{"formula": "hexagonal Al1 Pt1 Ti1(10-12) surface", "sg": "P63/mmc, No. 194", "case": "PtAl termination above 2 Ti", "xc": "DFT (r2SCAN)", "on-site magnetic moment μ of the outermost Ti atoms [μB]": 0.71}
{"formula": "FeN", "sg": "F-43m", "case": "(331) surface, ending in Fe over N, from the bulk band edges", "xc": "DFT (r2SCAN)", "ionization potential [eV]": 4.14}